otherwise H-saturated Si(001)(2×1), reaction SiCl4(g) → SiCl3* + Cl* (dissociative adsorption) at neighbouring atoms of two dimers in one row (bare Ge and bare Ge), cell cross-section 2.36 nm² parallel to the surface by r²SCAN+rVV10 (remark: not checked against measurements) → reactant adsorption energy (negative if bound) -0.35 eV, E(product) − E(separated reactants) -1.97 eV
otherwise Cl-saturated Ge(001)(2×1), reaction Si2H6(g) → Si2H5* + H* (dissociative adsorption) at the two atoms of one dimer (bare Ge and bare Ge), cell cross-section 2.56 nm² parallel to the surface by HSE06-D3(BJ)//r²SCAN+rVV10 (remark: not checked against measurements) → reactant adsorption energy (negative if bound) -1.09 eV, E(product) − E(separated reactants) -1.93 eV
Cl-covered Si(110), reaction GeH4(g) + Cl* → GeH3* + HCl(g) (exchange with a surface group; the two bonds swap partners) at a surface Si atom, 1.25 nm² cell by rev-vdW-DF2//r²SCAN+rVV10 (remark: not checked against measurements; includes the strain of a crowded layer) → reactant adsorption energy (negative if bound) -0.16 eV, energy of the separated products relative to the separated reactants 0.48 eV, reaction energy to the adsorbed product state, referenced to the separated reactants, before desorption 2.72 eV
a-SiO$_{2}$ with 4.1 Si-CH$_{3}$ groups/nm², etch step (*O)2Si(CH3)2 + HF(g) → (*O)2SiF(CH3) + CH4(g) (HF replacing CH3), at the silicon atom that originally has 1.64 and 1.65 Å Si-O bonds and 1.84 and 1.85 Å Si-C bonds, losing the 1.84 Å bond, 1.45 nm² per cell by rev-vdW-DF2//r²SCAN+rVV10 (remark: not checked against measurements; one patch of a glass that a learned potential made; one site of one small amorphous model) → E$_{ads}$ of the reactant (negative if bound) -0.39 eV
β-Si3N4(0001) with 6.0 NH2 and 6.0 NH per nm², etch step (*N)2(*NH)Si(OH) + H2O(g) → (*N)2Si(OH)2···*NH2 (H2O adding across the Si-N back bond (to *NH)), 1.50 nm² cell by HSE06-D3(BJ)//r²SCAN+rVV10 with a CCSD(T) cluster correction (remark: not checked against measurements) → E$_{ads}$ of the reactant (negative if bound) -0.51 eV, energy change on forming the product from the separated reactants 1.08 eV
stepped H-terminated 4H-SiC(000$\bar{1}$) surface with bilayer-high steps, reaction Al(CH3)3(g) + H* → Al(CH3)2* + CH4(g) (exchange with a surface group; the two bonds swap partners) at a surface Si atom at a step's edge, cell cross-section 2.62 nm² parallel to the surface by HSE06-D3(BJ)//r²SCAN+rVV10 (remark: not checked against measurements) → reactant adsorption energy (negative if bound) -0.88 eV, energy of the separated products relative to the separated reactants -0.35 eV, reaction energy to the adsorbed product state, referenced to the separated reactants, before desorption -0.52 eV, desorption energy E$_{des}$ (gaseous product) 0.17 eV
hydroxylated wurtzite ZnO(0001) surface with a bridging OH density of 5.6 nm⁻², reaction O-H* + WF6 → O-WF5* + HF (first ligand exchange), cell cross-section 1.08 nm² parallel to the surface by r²SCAN+rVV10 (remark: not checked against measurements; a more strongly bound state lies off this path; other bonds change too; the polar slab has an unscreened field) → reactant adsorption energy (negative if bound) -2.94 eV